First-principles data

RbLaO2 (R-3m) / PBEsol / hole effective mass (harmonic mean over directions) 1.248 m0
tetragonal Ru2Cu3PtAl6 (No. 123) / PBEsol+SOC / N(E) within ~0.4 eV of EF 0.289 states/eV per atom